Calculated properties

formula, symmetry, system, functional, remark, result
Cd5S4Se(11-20) surface, R3m, 6.2 Å film, r²SCAN, -, surface formation energy 0.47 J/m2
SSeW, P-3m1, "free-standing 2D crystal, 4 layers", PBE+D3(BJ), -, average nearest-neighbor distance ⟨dNN⟩ 2.453 angstrom; thickness d from the bottommost to the topmost atom 22.05 angstrom; average layer-to-layer distance 6.282 angstrom
titanium nitride (TiN), -, "P on the N site (P_N), 1 in 16", optB88-vdW, doubtful: it includes the strain energy of another functional's geometry, substitutional energy 4.32 eV
zirconium ruthenium vanadium silicide (Zr3Ru3VSi2), P-62m, -, PET-MAD-S 1.6 (machine-learned potential), -, volume per atom 16.2 Å³/atom
lanthanum palladium arsenide (LaPd2As2), Fmmm, -, PBE, -, density of states within about 0.4 eV of the Fermi energy 0.345 states/eV per atom
indium aluminum nitride (InAl5N6), P3m1, -, r²SCAN, -, a-axis lattice constant 3.169 angstrom; c 15.45 angstrom
double perovskite Ba2NaO6Os, -, "neutral O vacancy (V_O), 30-atom cell", WC, doubtful, density of states within about 0.4 eV of the Fermi energy 0.403 states/eV per atom; spin polarization P close to the Fermi level 51.94 %
molybdenum chromium silicide (MoCr2Si6), C222, "neutral Cr-on-Mo antisite (Cr_Mo), 36-atom cell, from the pure elements", TPSS, doubtful: it includes the strain energy of another functional's geometry, energy of formation 0.23 eV